DFT results

r2SCAN+rVV10 predicts that In₆Ga₆O₁₅(AsO₄)₂ in P321, trigonal has a magnetic moment of 0.0 μB/atom.
r2SCAN+rVV10 predicts that Mg7MoInSn7Sb16 in P1 has a magnetic moment of 0.1 μB/atom.
r2SCAN+U gives Ni₆Ga₂O₉ in P3̄1m, trigonal a magnetic moment of 0.0 μB/atom.
DFT (r2SCAN) predicts that LiBe₂BO₄ in I4̄, tetragonal has a magnetic moment of 0.0 μB/atom.
DFT (r2SCAN) predicts that Y2IrGe in P21/m has a magnetic moment of 0.0 μB/atom.
r2SCAN+rVV10 gives Al₆AsP₅ in C2, monoclinic a magnetic moment of 0.0 μB/atom.
r2SCAN+rVV10 gives CsCaYTe3 in P21/m a magnetic moment of 0.0 μB/atom.
DFT (r2SCAN) gives Pb2Si15O32 in P1 a magnetic moment of 0.0 μB/atom.
r2SCAN+rVV10 predicts that LaAcGaN₃ in C2/c, monoclinic has a magnetic moment of 0.0 μB/atom.
DFT (r2SCAN) gives NaZr₅N₇ in Cmcm, orthorhombic a magnetic moment of 0.0 μB/atom.
hybrid DFT (HSE06) predicts that thorium oxytelluride (ThOTe) in P4/nmm, tetragonal has a magnetic moment of 0.0 μB/atom.
DFT (r2SCAN) predicts that ordered LiMg₀.₂₅Cd₀.₅Zn₀.₂₅TeBr in Pmc2₁, orthorhombic has a magnetic moment of 0.0 μB/atom.
r2SCAN+rVV10 gives Sr₂Pb₆La₄V₅S₂₂ in P1̄, triclinic a magnetic moment of 0.0 μB/atom.
DFT (r2SCAN) predicts that LaCuO3 in Im-3 has a magnetic moment of 0.0 μB/atom.
DFT (r2SCAN) gives Ag₃Zr₂O₆ in P6₃/mcm, hexagonal a magnetic moment of 0.0 μB/atom.
DFT (r2SCAN) gives Mn3Bi2S2 in I213 a magnetic moment of 1.6 μB/atom.